Simulation summary

1. gas-phase dissociative ionization e⁻ + Mo(NtBu)2Me → Mo(NtBu)Me + NtBu⁺ (rearranged) + 2 e⁻: PBE0-D3(BJ)//ωB97X-D3(BJ) (remark: not checked against measurements; the double hybrid and the other functionals disagree) thermodynamic energy threshold E_thr at 0 K 10.53 eV
2. electron-attachment-induced fragmentation of vapor-phase RuOF4 into RuF4⁻ and neutral O: PBE0-D3(BJ)//ωB97X-D3(BJ) (remark: not checked against measurements) thermodynamic energy threshold E_thr at 0 K -1.07 eV
3. gas-phase dissociative ionization e⁻ + Fe(OH)(Me-amd) → Fe(OH)⁺ + Me-amd + 2 e⁻, Me-amd: N,N'-dimethylacetamidinato: B2GP-PLYP-D3(BJ)//ωB97X-D3(BJ) (remark: not checked against measurements) thermodynamic energy threshold E_thr at 0 K 11.80 eV
4. gas-phase dissociative electron attachment e⁻ + GeMe2I2 → GeMeI2 + CH3⁻: PBE0-D3(BJ)//ωB97X-D3(BJ) (remark: not checked against measurements) thermodynamic energy threshold E_thr at 0 K 3.16 eV
5. electron-attachment-induced fragmentation of vapor-phase GaBrI into GaBr⁻ and neutral I: PBE0-D3(BJ)//ωB97X-D3(BJ) (remark: not checked against measurements) thermodynamic energy threshold E_thr at 0 K 0.71 eV
6. gas-phase ion-pair formation e⁻ + GeMe2F → GeMe2⁺ + F⁻ + e⁻: r2SCAN-D4//ωB97X-D3(BJ) (remark: not checked against measurements) thermodynamic energy threshold E_thr at 0 K 8.99 eV
7. the gas-phase dissociative ionization e⁻ + HfOBr → HfBr⁺ + O + 2 e⁻: PBE0-D3(BJ)//ωB97X-D3(BJ) (remark: not checked against measurements) thermodynamic energy threshold E_thr at 0 K 14.43 eV
8. gas-phase dissociative electron attachment e⁻ + SeMe(SH) → SeMe + SH⁻: CCSD(T)//ωB97X-D3(BJ) (remark: not checked against measurements) thermodynamic energy threshold E_thr at 0 K 0.12 eV
9. electron-attachment-induced fragmentation of vapor-phase HfCl2I into HfCl2⁻ and neutral I: CCSD(T)//ωB97X-D3(BJ) (remark: not checked against measurements; includes a large, rough spin-orbit shift) thermodynamic energy threshold E_thr at 0 K 2.21 eV
10. the gas-phase dissociative electron attachment e⁻ + RuO2H2 → RuO2H⁻ + H: CCSD(T)//ωB97X-D3(BJ) (remark: not checked against measurements; some of this molecule's thresholds have a large triples correction) thermodynamic energy threshold E_thr at 0 K 0.14 eV
11. the gas-phase dissociative electron attachment e⁻ + Ti(MeCp)Cl3 → TiCl3 + MeCp⁻: PBE0-D3(BJ)//ωB97X-D3(BJ) (remark: not checked against measurements) thermodynamic energy threshold E_thr at 0 K 1.56 eV
12. BH⁻ formation through loss of neutral OH in DEA to gaseous BH(OH): B2GP-PLYP-D3(BJ)//ωB97X-D3(BJ) (remark: not checked against measurements) thermodynamic energy threshold E_thr at 0 K 5.52 eV
13. dissociative attachment process e + CFClBr → Br⁻ + CFCl in the gas phase: r2SCAN-D4//ωB97X-D3(BJ) (remark: not checked against measurements) thermodynamic energy threshold E_thr at 0 K -1.15 eV
14. gas-phase dissociative ionization e⁻ + SiF(NMe2)2 → SiF(NMe2)⁺ + NMe2 + 2 e⁻: B2GP-PLYP-D3(BJ)//ωB97X-D3(BJ) (remark: not checked against measurements) thermodynamic energy threshold E_thr at 0 K 10.68 eV
15. gas-phase dissociative ionization e⁻ + AlMe2(NEtMe) → AlMe(NEtMe) + CH3⁺ + 2 e⁻: PBE0-D3(BJ)//ωB97X-D3(BJ) (remark: not checked against measurements) thermodynamic energy threshold E_thr at 0 K 13.41 eV
16. Pd(CO)⁻ formation through loss of neutral CO in DEA to gaseous Pd(CO)2: PBE0-D3(BJ)//ωB97X-D3(BJ) (remark: not checked against measurements) thermodynamic energy threshold E_thr at 0 K 0.97 eV
17. gas-phase ion-pair formation e⁻ + Zr(NMe2)3 → Zr(NMe2)2⁺ + NMe2⁻ + e⁻: ωB97M-V//ωB97X-D3(BJ) (remark: not checked against measurements) thermodynamic energy threshold E_thr at 0 K 8.86 eV
18. gas-phase dissociative ionization e⁻ + AlMe(AsH3) → AlMe⁺ + AsH3 + 2 e⁻: PBE0-D3(BJ)//ωB97X-D3(BJ) (remark: not checked against measurements) thermodynamic energy threshold E_thr at 0 K 7.79 eV
19. gas-phase dissociative ionization e⁻ + Si(OH)(OtBu)3 → Si(OtBu)3⁺ + OH + 2 e⁻: r2SCAN-D4//ωB97X-D3(BJ) (remark: not checked against measurements) thermodynamic energy threshold E_thr at 0 K 11.08 eV
20. electron-attachment-induced fragmentation of vapor-phase GeH2FCl into GeH2Cl⁻ and neutral F: r2SCAN-D4//ωB97X-D3(BJ) (remark: not checked against measurements) thermodynamic energy threshold E_thr at 0 K 3.06 eV
21. the gas-phase dissociative electron attachment e⁻ + PO(OMe) → PO + OCH3⁻: PBE0-D3(BJ)//ωB97X-D3(BJ) (remark: not checked against measurements) thermodynamic energy threshold E_thr at 0 K 2.77 eV
22. dissociative attachment process e + LuBr3 → Br⁻ + LuBr2 in the gas phase: ωB97M-V//ωB97X-D3(BJ) (remark: not checked against measurements) thermodynamic energy threshold E_thr at 0 K 1.28 eV
23. gas-phase dissociative ionization e⁻ + MeCHO → CH2CHO + H⁺ + 2 e⁻, parent molecule: acetaldehyde: PBE0-D3(BJ)//ωB97X-D3(BJ) thermodynamic energy threshold E_thr at 0 K 17.52 eV
24. gas-phase dissociative electron attachment e⁻ + GeH2(vinyl) → GeH(vinyl) + H⁻: r2SCAN-D4//ωB97X-D3(BJ) (remark: not checked against measurements) thermodynamic energy threshold E_thr at 0 K 1.81 eV